Simulation summary

the gas-phase reaction BMe2(NHtBu) → BMe2 + NHtBu by a collision-limit estimate on r2SCAN-D4//PBE0-D3(BJ) (remark: not checked against measurements) => upper-bound log10 k(p→∞) at 200 °C, with k in s⁻¹ -34.8, upper-bound log10 k(p→∞) at 300 °C, with k in s⁻¹ -25.1, upper-bound log10 k(p→∞) at 400 °C, with k in s⁻¹ -18.4
gas-phase reaction Ru(CO)4(SMe2) → Ru(CO)3(SMe2) + CO by a collision-limit estimate on r2SCAN-D4//PBE0-D3(BJ) (remark: not checked against measurements) => upper-bound log10 k(p→∞) at 200 °C, with k in s⁻¹ 3.3, upper-bound log10 k(p→∞) at 300 °C, with k in s⁻¹ 5.8, upper-bound log10 k(p→∞) at 400 °C, with k in s⁻¹ 7.6
gas-phase reaction Mn(iPrCp)2 → Mn(iPrCp) + iPrCp by a collision-limit estimate on ωB97M-V//PBE0-D3(BJ) (remark: not checked against measurements; the functionals disagree widely; a ground state's spin is unsure) => upper-bound log10 k(p→∞) at 200 °C, with k in s⁻¹ -11.2, upper-bound log10 k(p→∞) at 300 °C, with k in s⁻¹ -5.2, upper-bound log10 k(p→∞) at 400 °C, with k in s⁻¹ -1.0
gas-phase reaction SnCpCl3 → SnCl3 + Cp by a collision-limit estimate on ωB97M-V//PBE0-D3(BJ) (remark: not checked against measurements) => upper-bound log10 k(p→∞) at 200 °C, with k in s⁻¹ -4.1, upper-bound log10 k(p→∞) at 300 °C, with k in s⁻¹ 0.1, upper-bound log10 k(p→∞) at 400 °C, with k in s⁻¹ 3.0
gas-phase reaction TaF4Cl → TaF3Cl + F by a collision-limit estimate on CCSD(T)//PBE0-D3(BJ) (remark: not checked against measurements) => upper-bound log10 k(p→∞) at 200 °C, with k in s⁻¹ -45.3, upper-bound log10 k(p→∞) at 300 °C, with k in s⁻¹ -34.3, upper-bound log10 k(p→∞) at 400 °C, with k in s⁻¹ -26.6
the gas-phase reaction MoCpEt(CO)3 → MoEt(CO)3 + Cp by a collision-limit estimate on ωB97M-V//PBE0-D3(BJ) (remark: not checked against measurements) => upper-bound log10 k(p→∞) at 200 °C, with k in s⁻¹ -21.8, upper-bound log10 k(p→∞) at 300 °C, with k in s⁻¹ -14.3, upper-bound log10 k(p→∞) at 400 °C, with k in s⁻¹ -9.1
gas-phase reaction Ir(tfac)3 → Ir(tfac)2 + tfac, tfac: trifluoroacetylacetonato by a collision-limit estimate on ωB97M-V//PBE0-D3(BJ) (remark: not checked against measurements) => upper-bound log10 k(p→∞) at 200 °C, with k in s⁻¹ -14.1, upper-bound log10 k(p→∞) at 300 °C, with k in s⁻¹ -7.8, upper-bound log10 k(p→∞) at 400 °C, with k in s⁻¹ -3.4
gas-phase reaction BMe2(OEt) → BMe2 + OEt by a collision-limit estimate on r2SCAN-D4//PBE0-D3(BJ) (remark: not checked against measurements) => upper-bound log10 k(p→∞) at 200 °C, with k in s⁻¹ -38.4, upper-bound log10 k(p→∞) at 300 °C, with k in s⁻¹ -28.2, upper-bound log10 k(p→∞) at 400 °C, with k in s⁻¹ -21.0
the gas-phase reaction TaCl4(NHEt) → TaCl4 + NHEt by a collision-limit estimate on ωB97M(2)//PBE0-D3(BJ) (remark: not checked against measurements) => upper-bound log10 k(p→∞) at 200 °C, with k in s⁻¹ -18.4, upper-bound log10 k(p→∞) at 300 °C, with k in s⁻¹ -11.8, upper-bound log10 k(p→∞) at 400 °C, with k in s⁻¹ -7.2
the gas-phase reaction Sn(allyl)2 → Sn(allyl) + allyl by a collision-limit estimate on ωB97M-V//PBE0-D3(BJ) (remark: not checked against measurements) => upper-bound log10 k(p→∞) at 200 °C, with k in s⁻¹ -0.9, upper-bound log10 k(p→∞) at 300 °C, with k in s⁻¹ 2.5, upper-bound log10 k(p→∞) at 400 °C, with k in s⁻¹ 5.0
gas-phase reaction Ge(dmp)2 → Ge(dmp) + dmp, dmp: 3-dimethylaminopropyl by a collision-limit estimate on ωB97M-V//PBE0-D3(BJ) (remark: not checked against measurements) => upper-bound log10 k(p→∞) at 200 °C, with k in s⁻¹ -9.3, upper-bound log10 k(p→∞) at 300 °C, with k in s⁻¹ -3.9, upper-bound log10 k(p→∞) at 400 °C, with k in s⁻¹ -0.1
the gas-phase reaction AlCl(OH)2 → Al(OH)2 + Cl by a collision-limit estimate on CCSD(T)//PBE0-D3(BJ) (remark: not checked against measurements) => upper-bound log10 k(p→∞) at 200 °C, with k in s⁻¹ -37.9, upper-bound log10 k(p→∞) at 300 °C, with k in s⁻¹ -28.4, upper-bound log10 k(p→∞) at 400 °C, with k in s⁻¹ -21.8
the gas-phase reaction Ni(CO)3(NH3) → Ni(CO)3 + NH3 by a collision-limit estimate on ωB97M-V//PBE0-D3(BJ) (remark: not checked against measurements) => upper-bound log10 k(p→∞) at 200 °C, with k in s⁻¹ 11.3, upper-bound log10 k(p→∞) at 300 °C, with k in s⁻¹ 12.4, upper-bound log10 k(p→∞) at 400 °C, with k in s⁻¹ 13.1
gas-phase reaction SbMeCl2 → SbCl2 + Me by a collision-limit estimate on r2SCAN-D4//PBE0-D3(BJ) (remark: not checked against measurements) => upper-bound log10 k(p→∞) at 200 °C, with k in s⁻¹ -7.1, upper-bound log10 k(p→∞) at 300 °C, with k in s⁻¹ -2.8, upper-bound log10 k(p→∞) at 400 °C, with k in s⁻¹ 0.3
the gas-phase reaction Te(OH) → Te + OH by a collision-limit estimate on r2SCAN-D4//PBE0-D3(BJ) (remark: not checked against measurements; spin-orbit coupling is treated only roughly) => upper-bound log10 k(p→∞) at 200 °C, with k in s⁻¹ -11.9, upper-bound log10 k(p→∞) at 300 °C, with k in s⁻¹ -7.1, upper-bound log10 k(p→∞) at 400 °C, with k in s⁻¹ -3.8
the gas-phase reaction [Zn(SiH3)2]2 → 2 Zn(SiH3)2 by a collision-limit estimate on r2SCAN-D4//PBE0-D3(BJ) (remark: not checked against measurements) => upper-bound log10 k(p→∞) at 200 °C, with k in s⁻¹ 11.7, upper-bound log10 k(p→∞) at 300 °C, with k in s⁻¹ 12.5, upper-bound log10 k(p→∞) at 400 °C, with k in s⁻¹ 13.1